When C5N4 in R3c (external pressure of 1 GPa) is calculated with HSE06+D3, the change in volume is -9.057 %.
We ran r²SCAN+D3(BJ) on InGa7Se6S2 in P3m1 (external pressure of 1.5 GPa) and found that its change in volume is -4.407 %.